rubidium bromide, (001) slab, thickness ≈ 10 Å, Cs substituted for the outermost Rb by rSCAN => ionization energy 5.73 eV